Computed values

compound; space group; functional; remark; result
tetragonal Al2AsSb; P-4m2; PET-OMat-S (machine-learned potential); -; lowest optical phonon at the zone centre (negative if imaginary) 58.31 cm⁻¹
tetragonal Ni3PtMo4; P4/mmm; DFT (r2SCAN); doubtful: it includes the strain energy of another functional's geometry; formation energy -0.04 eV/atom